Formula; Symmetry; Method; Energy relative to the C2/m order with 42% unlike pairs [meV/atom]
Hf3ZrN4; P2/m; PET-OMAD-S (machine-learned potential); 1.558